Task: estimate the DFT (r2SCAN) result for one Sn interstitial in carbon-doped oxide (SiCOH) with one in four bridges being CH₂ (charge 0 e, most stable site in each amorphous cell, cell-averaged) (remark: not checked against measurements; the glass is a bond-switching model).
Answer: dissolution energy relative to bulk Sn 1.89 eV and solution energy with a gas-phase Sn atom as reference -1.24 eV

Task: estimate the r²SCAN on r²SCAN+rVV10 geometries result for the reaction Si-C + H2O → Si-OH + H-C of one molecule with one Si-C bond in carbon-bridged OSG (SiCOH) with bridging CH₂:O = 1:3 (model Si₃₂C₁₆O₄₈H₃₂) (attack at the Si of one SiO3C1 unit, 1.86 Å bond taken as typical, leaving C attached to 2 H and 2 Si at 106°, 109° and 117° to this bond) (remark: barely checked against measurements; the glass is a bond-switching model; probably about 0.2 eV too low, to judge by coupled cluster on molecules).
Answer: transition-state energy relative to the gas-phase molecule and pristine glass 2.03 eV and energy barrier relative to the most stable pre-reaction complex at the bond 2.31 eV

Task: estimate the RPBE//r²SCAN+rVV10 result for the etch step (*Si)SiF3 + HF(g) + NH3(g) → *SiH + NH3(g) + SiF4(g) (HF breaking the last Si-Si back bond, with NH3 as the proton's relay; once the site has reacted with 2 HF) on Si(110), with one H on each top Si atom (1.25 nm² cell) (remark: r2SCAN+rVV10 missed its lab check on barriers; may include the relief of strain in an etched pit).
Answer: backward barrier from the surface-bound products 3.32 eV

Q: What does r²SCAN-D4//ωB97X-D3(BJ) give for gaseous Mo(PF3)2 (name: bis(trifluorophosphine)molybdenum) (remark: not checked against measurements; a ground state's spin is unsure)?
A: The first vertical ionization energy is 7.63 eV, the IP_ad is 6.89 eV, the vertical EA is 1.40 eV and the adiabatic electron affinity (AEA) is 1.87 eV.